First-principles data

Formula	Symmetry	Functional	Volume [Å^3/atom]
HfTi2N3	P-3m1	DFT (r2SCAN)	10.2